Computed values

Calculations on monoclinic ordered In₀.₈Al₀.₂P₀.₆Sb₀.₄ (Cm, monoclinic) with PET-OMat-S (machine-learned potential) yield a ΔHf of -0.19 eV per atom. With hybrid DFT (HSE06), we obtain for hexagonal ordered W₀.₅Mo₀.₅Te₂ (P-6m2, hexagonal) (+4.5% biaxial strain in the (0001) plane) a calculated smallest valence-to-conduction band gap at the same k-point of 1.052 eV. Calculations on LiScO2 (I41/amd) with GW (G₀W₀@PBEsol) yield a calculated smallest valence-to-conduction band gap at the same k-point of 6.288 eV. With MACE-MPA-0 (machine-learned potential), we obtain for orthorhombic Ni₂FeMo (Pmmm, orthorhombic) (+1% biaxial strain in the (001) plane) an energy difference ΔE with respect to the unstrained lattice of 2.762 meV per atom and an average in-plane stress (tensile positive) of 3.572 GPa. Calculations on rhombohedral ordered In₀.₄Ga₀.₆Sb (R3m, rhombohedral) (-2% biaxial strain in the (0001) plane) with SevenNet-l3i5 (machine-learned potential) yield an energy difference ΔE with respect to the unstrained lattice of 5.047 meV per atom and an average in-plane stress (tensile positive) of -1.236 GPa. Calculations on trigonal Al₂BiLaO₆ (P-3m1, trigonal) with HSE06@PBE yield a calculated smallest valence-to-conduction band gap at the same k-point of 3.852 eV. Calculations on monoclinic TaTiC₂ (P2/m, monoclinic) with DFT (LDA) yield a volume per atom of 10.3 Å³ per atom. Calculations on RbAgO (I4/mmm) (-1% biaxial strain in the (100) plane) with DFT (r2SCAN) yield a calculated smallest valence-to-conduction band gap at the same k-point of 1.838 eV.